Formula & System & Theory & Remark & Energy of segregation from the same kind of site in bulk TiSi2 to the most stable site (negative if bound) [eV] \\
\hline
interstitial B at the (011) twin boundary in C54 TiSi2 & 0.88 solute atoms per nm², with a the shortest axis and c the longest & r²SCAN & not checked against measurements & -0.09 \\